crystal & symmetry & system & functional & substitution energy E_sub [eV] \\
\hline
ordered In₀.₈₇₅Ga₀.₁₂₅Te & C2, monoclinic & tin atom occupying an indium lattice site (Sn_{In}) (site 5 of 5), site fraction 1/14 & SOGGA & 0.46 \\
SrH12O6Cl2 & P321 & Br substituting for Cl, 1 in 4 & WC & 0.39 \\
Y₂IrRh & Fm3̄m, cubic & palladium atom occupying an iridium lattice site (Pd_{Ir}), site fraction 1/8 & PET-OMat-S (machine-learned potential) & -0.09 \\
iridium oxide & P4₂/mnm, tetragonal & ruthenium atom occupying an iridium lattice site (Ru_{Ir}), site fraction 1/8 & PET-OMat-S (machine-learned potential) & -0.89 \\